Compound	Space group	Case	Functional	Remark	Result
TaTi2C3	No. 164	(11-20) face, d_slab = 9.2 Å	HSEsol	-	calculated band-gap energy 0.0 eV
MgGeAs2	I-42d	Ru substituting for Ge, 1 in 8	DFT-r2SCAN	-	calculated largest energy gap near the Fermi level 0.572 eV; calculated E_gap (HOMO-LUMO) 0.572 eV
BeZnTe2	No. 122	(110) face, d_slab = 10.3 Å	DFT-PBEsol	-	surface energy per unit area 0.4 J m⁻²
ordered W0.75Mo0.25S0.75Se1.25	No. 6	Sb-for-Se substitution (site 5 of 5), 1 out of 20	DFT-r2SCAN	-	calculated largest energy gap near the Fermi level 0.970 eV; calculated E_gap (HOMO-LUMO) 0.000 eV
γ-InSe	R3m	Mn substituting for In (site 2 of 2), 1 in 14	MS1	doubtful: the moment doesn't fit the electron count, so bands are partly filled on this k-mesh	net spin magnetic moment per cell 4.25 μB; maximum local spin moment 4.200 μB
2H-WS2	P63/mmc	sheet, 2 layers	r²SCAN+D3(BJ)	doubtful	average electron effective mass 0.30 m_0
Y2InN	No. 63	-	DFT-HSE06	doubtful: it includes the strain energy of another functional's geometry	formation energy per atom -1.1 eV/atom
SnPtO4	No. 109	-	DFT-HSE06	-	calculated largest energy gap near the Fermi level 2.675 eV; calculated E_gap (HOMO-LUMO) 2.675 eV
Ga6PAs2Sb3	Cm	neutral Sb vacancy (site 2 of 3), 36-atom cell	DFT-r2SCAN	-	average displacement of first-nearest-neighbor atoms away from the defect site -0.201 Å; maximum host-atom displacement 0.673 Å
CaScTaIr2	No. 119	(100) face, d_slab = 8.7 Å	MS-B86bl	-	work function Φ 3.3 eV
Ag2CdSiS2Se2	No. 42	-	DFT-HSE06	-	calculated lowest direct bandgap 1.719 eV
Li2ZnSiS4	No. 82	(100) face, d_slab = 5.5 Å	DFT-r2SCAN	-	surface energy per unit area 0.6 J m⁻²
RbCuTe3	No. 15	(001) face, d_slab = 7.7 Å	DFT-HSE06	-	calculated lowest direct bandgap 0.802 eV
La2Ni3AlGe4	No. 115	-	DFT-PBEsol	-	mean density of states in a window of roughly ±0.4 eV centred on E_F 0.409 states/eV per atom; G_VRH 53.95 GPa; Hill-averaged Young's modulus 140.2 GPa; C11 193.3 GPa; C12 60.50 GPa; C13 92.38 GPa
TiW3	No. 225	neutral antisite Ti on the W sublattice (next to 8 W), 32-atom supercell	vdW-DF-cx	-	mean density of states in a window of roughly ±0.4 eV centred on E_F 0.897 states/eV per atom
GeSiC3	No. 8	P-for-C substitution (site 6 of 6), 1 out of 18	rSCAN	-	mean density of states in a window of roughly ±0.4 eV centred on E_F 0.126 states/eV per atom
LuAlSi	No. 63	(100) face, d_slab = 7.9 Å	MACE-MPA-0 (machine-learned potential)	-	surface energy per unit area 1.2 J m⁻²
Sc3NbO	No. 221	-	DFT-HSE06	-	mean density of states in a window of roughly ±0.4 eV centred on E_F 0.795 states/eV per atom
K2TlGaF6	No. 148	H-for-F substitution, 1 out of 18	DFT-PBEsol	-	calculated largest energy gap near the Fermi level 4.004 eV; calculated E_gap (HOMO-LUMO) 4.004 eV
Au3Ag2In2	P-1	(001) surface, 6.6 Å film	WC	doubtful: it includes the strain energy of another functional's geometry	surface energy per unit area 1.1 J m⁻²
Janus SnSSe	-	ultrathin sheet, 5 monolayers	GLLB-SC	-	average electron effective mass 0.37 m_0
MnGaB	Cmmm	(110) surface, 5.5 Å film	DFT-PBEsol	-	calculated band-gap energy 0.0 eV
Rb2KAs	No. 194	Si-for-As substitution, 1 out of 8	SCAN+rVV10	doubtful: it includes the strain energy of another functional's geometry	energy of substitution 2.9 eV
MnTe2 (manganese ditelluride)	No. 63	neutral antisite Mn on the Te sublattice, 24-atom supercell, Te-rich conditions	BEEF-vdW	doubtful: it includes the strain energy of another functional's geometry	defect formation energy 1.2 eV
HfIr5Al4	No. 123	Ru-for-Ir substitution (13-fold site), 1 out of 20	DFT-HSE06	-	mean density of states in a window of roughly ±0.4 eV centred on E_F 0.143 states/eV per atom
In2Ga3AlSb6	No. 6	neutral interstitial Sb, 24-atom supercell, referenced to the pure elements	r²SCAN+SOC	doubtful: it includes the strain energy of another functional's geometry	defect formation energy 3.3 eV
Hf12Ir3Pt	Fm-3	-	DFT-r2SCAN	-	average volume per atom 19 Å³/atom
MoRu6Al5	No. 71	(001) face, d_slab = 12.7 Å	DFT-PBEsol	-	mean density of states in a window of roughly ±0.2 eV centred on E_F 0.674 states/eV per atom
La4Zn2O	No. 139	-	HSE12	-	calculated band-gap energy 0.0 eV
Pd5Sn2	No. 72	(010) face, d_slab = 12.5 Å	PET-OMAD-S (machine-learned potential)	-	surface energy per unit area 1.5 J m⁻²
Al2S2Se	C2/m	-	SevenNet-l3i5+D3(BJ) (machine-learned potential)	-	average volume per atom 20 Å³/atom
ordered ScIn0.8Ga0.2	No. 123	-	SevenNet-0 (machine-learned potential)	-	formation energy per atom -0.5 eV/atom